Calculated properties

Pt(NH₂)F₅ + NH₃ → Pt(NH₂)₂F₄ + HF TS (protolysis, gas phase), on the triplet surface / ωB97X-D3(BJ) / H-F distance (forming bond): 0.95 Å / H-F Mayer bond order (forming bond): 0.88